Computed values

[HISS] hydrogen-occupied oxygen vacancy (one H) in a-In-Sn-Zn-O, metal atomic ratio In:Sn:Zn = 4:1:1 (remark: a learned potential made the glass; not checked against measurements; some of its traps are shallow in r2SCAN, and may ionise in a larger cell; leaves out sites that trap nothing; at some sites another trap is over 1 eV lower): standard deviation over sites of the Fermi level at which charge states +1 and -1 have equal formation energy = 0.35 eV, standard deviation of the (+1/-1) charge transition level over sites, after any downhill hop in each charge state = 0.30 eV
[DD-r2SCAN] 4H-CSi (space group P6₃mc), Cᵢ-Sc_Si associate, at a cubic (k) Si lattice site, total spin moment 0 μB in the +1 charge state and 1 μB in the 0 charge state (remark: from an extrapolated curve; such barriers missed their lab check, and real ones can be far lower): classical barrier to electron trapping by the defect in charge state +1, from configuration-coordinate curves = 0.57 eV, classical barrier to hole trapping by the defect in charge state 0, from configuration-coordinate curves = 0.38 eV